First-principles data

r2SCAN+rVV10 predicts that strontium-doped tetragonal Hf₀.₅Zr₀.₅O₂ (space group P42/nmc) with Sr on 3.12% of its cation sites and compensating vacancies on 1.56% of its O sites (in-plane lattice fixed to the polar phase's (001) plane at -1% biaxial strain, most stable orientation of this phase, one Zr₁₆Hf₁₅SrO₆₃ special quasirandom structure) has a ⟨Z*⟩ of Sr of 2.63 e, a ⟨Z*⟩ of Hf of 5.27 e, a ⟨Z*⟩ of Zr of 5.40 e and a ⟨Z*⟩ of O of -2.67 e.